Simulation summary

With r²SCAN+rVV10, we obtain for a C atom (bonded to 3 H and C; one of 4 alike) of intact adsorbed Si(OEt)4 on clean α-Al$_{2}$O$_{3}$(0001) slab (surface coverage 0.73 nm⁻²) a r(C-H) of 1.09 Å, a length of the C–C bond of 1.51 Å and a z coordinate relative to the highest non-hydrogen atom of the slab without adsorbate of 6.8 Å. With r²SCAN+rVV10, we obtain for a C atom (bonded to H and 2 C, and to Ru of the surface; one of 4 alike) of intact adsorbed benzotriazole on bare Ru(0001) surface (surface coverage 0.99 nm⁻²) a r(C-H) of 1.09 Å, a min. C-C bond distance of 1.44 Å, a longest C–C bond of 1.47 Å, a C(adsorbate)-Ru(surface) bond distance of 2.20 Å and a z coordinate relative to the highest non-hydrogen atom of the slab without adsorbate of 2.1 Å. Calculations on a C atom (in a molecule with no bond to the surface; bonded to 3 H and C; one of 4 alike) of intact adsorbed Hf(NEtMe)4 on a-SiO$_{2}$ with CH$_{3}$ bonded to surface Si at 4.1 groups/nm² (surface coverage 0.69 nm⁻²) with r²SCAN+rVV10 (remark: one small patch, and a learned potential made the glass) yield a r(C-H) of 1.09 Å, a length of the C–C bond of 1.53 Å and a z coordinate relative to the highest non-hydrogen atom of the slab without adsorbate of 2.1 Å. Calculations on a C atom (bonded to 2 H and O, and to Ni of the surface) of intact adsorbed HCHO on clean NiAl(110) slab (surface coverage 1.08 nm⁻²) with r²SCAN+rVV10 yield a r(C-H) of 1.09 Å, a r(C-O) of 1.46 Å, a C(adsorbate)-Ni(surface) bond distance of 1.93 Å and a z coordinate relative to the highest non-hydrogen atom of the slab without adsorbate of 1.7 Å. Calculations on a C atom (in C5H5Ru; bonded to H, 2 C and Ru; one of 5 alike) of the adsorbed product of the step O-H* + RuCp2 → O-Ru(C5H5)* + CpH on hydroxylated monoclinic HfO2(-111), with 2.3 terminal OH and 2.3 bridging OH per nm² (coverage 0.76 per nm²) with r²SCAN+rVV10 (remark: the product may have lower forms) yield a r(C-H) of 1.08 Å, a min. C-C bond distance of 1.43 Å, a longest C–C bond of 1.44 Å, a r(C-Ru) of 2.14 Å and a z coordinate relative to the highest non-hydrogen atom of the slab without adsorbate of 2.1 Å. With r²SCAN+rVV10, we obtain for a C atom (in C2H6Ga; bonded to 3 H and Ga; one of 2 alike) of reacted GaMe3 (split into C2H6Ga (on Si) and CH3 (on Si)) on pristine p(2×2)-reconstructed Si(100) with buckled dimers (surface coverage 0.85 nm⁻²) (remark: other products may be lower) a r(C-H) of 1.09 Å, a r(C-Ga) of 1.96 Å and a z coordinate relative to the highest non-hydrogen atom of the slab without adsorbate of 3.0 Å. Calculations on a C atom (in C2H6N; bonded to 3 H and N; one of 2 alike) of reacted SiH(NMe2)3 (split into C4H13N2Si (on Al and N) and C2H6N (on Al)) on clean AlN(10$\bar{1}$0) slab (surface coverage 1.08 nm⁻²) with r²SCAN+rVV10 (remark: other products may be lower) yield a r(C-H) of 1.10 Å, a r(C-N) of 1.45 Å and a z coordinate relative to the highest non-hydrogen atom of the slab without adsorbate of 2.5 Å. With r²SCAN+rVV10, we obtain for a C atom (in a molecule with no bond to the surface; bonded to 3 H and Si; one of 3 alike) of intact adsorbed SiMe3(NMe2) on amorphous InGaZnO$_{4}$ bearing 6.9 OH groups per square nanometer (surface coverage 0.86 nm⁻²) (remark: one small patch, and a learned potential made the glass; the surface is metastable, as it has a lower form) a r(C-H) of 1.09 Å, a r(C-Si) of 1.87 Å and a z coordinate relative to the highest non-hydrogen atom of the slab without adsorbate of -0.6 Å. With r²SCAN+rVV10, we obtain for a C atom (in CH3O3S, which has no bond to the surface; bonded to 3 H and S) of reacted MeSO3H (split into CH3O3S (with no bond to the surface) and H (on N)) on Si$_{3}$N$_{4}$(0001) (β phase, NH$_{2}$: 6.0 nm⁻², NH: 6.0 nm⁻²) (surface coverage 0.67 nm⁻²) (remark: other products may be lower) a r(C-H) of 1.09 Å, a r(C-S) of 1.77 Å and a z coordinate relative to the highest non-hydrogen atom of the slab without adsorbate of 3.8 Å. Calculations on a C atom (in CH3O2S; bonded to 3 H and S) of reacted MeSO3H (split into CH3O2S (on Ti) and OH (on Ti)) on clean TiN(100) slab (surface coverage 0.86 nm⁻²) with r²SCAN+rVV10 (remark: other products may be lower) yield a r(C-H) of 1.09 Å, a r(C-S) of 1.81 Å and a z coordinate relative to the highest non-hydrogen atom of the slab without adsorbate of 3.3 Å. Calculations on a C atom (bonded to H, 2 C and Mg; C-C 1.39 to 1.44 Å, C-Mg 2.40 Å) of intact adsorbed MgCp2 on half-monolayer (2×1) phase of O in triply coordinated sites on Mo(110) (surface coverage 0.89 nm⁻²) with r²SCAN+rVV10 (remark: partly dissociated, with a bond stretched by over 18%) yield a r(C-H) of 1.08 Å and a z coordinate relative to the highest non-hydrogen atom of the slab without adsorbate of 2.7 Å. With r²SCAN+rVV10, we obtain for a C atom (bonded to H, 2 C and Ru, and to Ru of the surface) of intact adsorbed Ru(EtCp)2 on clean RuAl(110) slab (surface coverage 1.00 nm⁻²) (remark: partly dissociated, with a bond stretched by over 18%; at best metastable, as a reacted form is lower) a r(C-H) of 1.15 Å, a length of the C–C bond of 1.45 Å, a r(C-Ru) of 2.17 Å, a C(adsorbate)-Ru(surface) bond distance of 2.24 Å and a z coordinate relative to the highest non-hydrogen atom of the slab without adsorbate of 2.3 Å.